formula  space group  case  theory  remark  result
SrAu2MgSn  I-4m2  -  LDA  -  DOS near EF (about ±0.2 eV) 0.560 states/eV per atom
NbCuNi6  Cmmm  -  r2SCAN  -  DOS near EF (about ±0.2 eV) 1.042 states/eV per atom
Rb2AuF5  P4/mmm  on the lattice of Rb2CuF5  r²SCAN+rVV10  -  DOS near EF (about ±0.2 eV) 0.595 states/eV per atom
MoSi  Cmcm  -  HSE06  -  DOS near EF (about ±0.2 eV) 0.264 states/eV per atom; avg. Fermi velocity vF 4.394 10⁵ m/s
W2RuAg  Cmmm  -  LDA (VWN)  -  DOS near EF (about ±0.2 eV) 0.655 states/eV per atom
In2YSi2  I4/mmm  on the lattice of Mg2YSi2  TPSS  -  DOS near EF (about ±0.2 eV) 0.550 states/eV per atom
NiAg4Cu2  I4/mmm  -  r2SCAN  -  DOS near EF (about ±0.2 eV) 0.362 states/eV per atom
niobium digermanide (NbGe2)  I4/mmm  -  mBEEF  -  DOS near EF (about ±0.2 eV) 0.300 states/eV per atom; avg. Fermi velocity vF 7.121 10⁵ m/s
SrMg2InGe  I4mm  -  HSE06  -  DOS near EF (about ±0.2 eV) 0.232 states/eV per atom
cadmium monoxide (CdO)  Fm-3m  -2.4% uniaxial strain along [001]  LDA  -  DOS near EF (about ±0.2 eV) 0.155 states/eV per atom; avg. Fermi velocity vF 2.353 10⁵ m/s; energy difference ΔE with respect to the unstrained lattice 4.657 meV per atom; uniaxial tensile stress (negative in compression) -5.169 GPa
Ba2SbZnN  P4/mmm  -  HISS  -  DOS near EF (about ±0.2 eV) 0.365 states/eV per atom
Y3Ag2Al  P-3m1  -  LDA  -  DOS near EF (about ±0.2 eV) 0.744 states/eV per atom
Na2AgAuTe2  P-6m2  -  LDA  -  DOS near EF (about ±0.2 eV) 0.031 states/eV per atom
Pt4AgTiCu4  Pmmm  at 20 GPa  r2SCAN  -  DOS near EF (about ±0.2 eV) 0.451 states/eV per atom
In2NiCu  P4/mmm  -  PBEsol  -  DOS near EF (about ±0.2 eV) 0.267 states/eV per atom; avg. Fermi velocity vF 9.563 10⁵ m/s; orientationally averaged unscreened plasma frequency 6.728 eV; in-plane Drude plasma frequency 6.835 eV; ħω_p,c 6.509 eV; orientationally averaged ρλ figure of merit 11.11 10⁻¹⁶ Ω m²
LaPd4Zn  F-43m  -  N12  -  DOS near EF (about ±0.2 eV) 0.420 states/eV per atom
ordered TaW0.5Mo0.5  P4mm  -  PBEsol  -  DOS near EF (about ±0.2 eV) 0.599 states/eV per atom; avg. Fermi velocity vF 7.177 10⁵ m/s; Voigt–Reuss–Hill shear modulus 107.3 GPa; Hill-averaged Young's modulus 281.9 GPa; second-order elastic constant C11 423.1 GPa; second-order elastic constant C12 174.0 GPa
InGa4P2Sb3  R3m  at 4 GPa  TPSS  -  DOS near EF (about ±0.2 eV) 0.028 states/eV per atom
PtIn6  P4/mmm  -  PBEsol  doubtful  DOS near EF (about ±0.2 eV) 0.479 states/eV per atom
MgCu4Sn  F-43m  +2% biaxial strain in the (001) plane, other dimensions held  r2SCAN  -  DOS near EF (about ±0.2 eV) 0.148 states/eV per atom; energy difference ΔE with respect to the unstrained lattice 8.996 meV per atom; average in-plane stress (σxx + σyy)/2 (tensile > 0) 4.777 GPa
ruthenium monoboride (RuB)  P-6m2  -1% biaxial strain in the (10-10) plane  WC  -  DOS near EF (about ±0.2 eV) 0.287 states/eV per atom; avg. Fermi velocity vF 6.484 10⁵ m/s
SrCaAlGa  F-43m  -  PBEsol  -  DOS near EF (about ±0.2 eV) 0.548 states/eV per atom; avg. Fermi velocity vF 5.247 10⁵ m/s; Voigt–Reuss–Hill shear modulus 23.54 GPa; Hill-averaged Young's modulus 58.08 GPa; second-order elastic constant C11 51.05 GPa; second-order elastic constant C12 28.99 GPa
W6MoRh  Cmmm  -  r²SCAN+SOC  -  DOS near EF (about ±0.2 eV) 0.884 states/eV per atom
YAgCuIn  F-43m  on the lattice of ScAgCuIn  HISS+SOC  -  DOS near EF (about ±0.2 eV) 0.222 states/eV per atom; avg. Fermi velocity vF 9.409 10⁵ m/s
WAl5  R32  +3.6% uniaxial strain along [1-100]  HISS  -  DOS near EF (about ±0.2 eV) 0.207 states/eV per atom; energy difference ΔE with respect to the unstrained lattice 9.556 meV per atom; uniaxial tensile stress (negative in compression) 5.422 GPa
V4InGaC2  P-6m2  -  WC  -  DOS near EF (about ±0.2 eV) 0.592 states/eV per atom
VW2  P-3m1  -  r2SCAN  -  DOS near EF (about ±0.2 eV) 0.508 states/eV per atom; avg. Fermi velocity vF 6.112 10⁵ m/s; orientationally averaged unscreened plasma frequency 6.590 eV; in-plane Drude plasma frequency 6.400 eV; ħω_p,c 6.954 eV; orientationally averaged ρλ figure of merit 9.102 10⁻¹⁶ Ω m²
PtAu  Pmmn  -  r2SCAN  -  DOS near EF (about ±0.2 eV) 0.944 states/eV per atom; avg. Fermi velocity vF 3.775 10⁵ m/s; orientationally averaged unscreened plasma frequency 6.065 eV; orientationally averaged ρλ figure of merit 8.087 10⁻¹⁶ Ω m²; energy relative to the CuPt-type phase 31.69 meV per atom
ordered Ta0.125Nb0.875  P4/mmm  -  LDA  -  DOS near EF (about ±0.2 eV) 1.555 states/eV per atom
LaLuZrGa2  I-4m2  -  PBEsol  -  DOS near EF (about ±0.2 eV) 1.024 states/eV per atom; Voigt–Reuss–Hill shear modulus 34.73 GPa; Hill-averaged Young's modulus 89.83 GPa; second-order elastic constant C11 99.33 GPa; second-order elastic constant C12 54.45 GPa; second-order elastic constant C13 54.87 GPa
Pd5In  P4/mmm  on the lattice of Au5In  r2SCAN  -  DOS near EF (about ±0.2 eV) 1.107 states/eV per atom; orientationally averaged unscreened plasma frequency 4.375 eV; in-plane Drude plasma frequency 4.221 eV; ħω_p,c 4.667 eV; orientationally averaged ρλ figure of merit 11.17 10⁻¹⁶ Ω m²; basal-plane ρλ 10.33 10⁻¹⁶ Ω m²
TiTa7  P4/mmm  -  LDA  -  DOS near EF (about ±0.2 eV) 1.577 states/eV per atom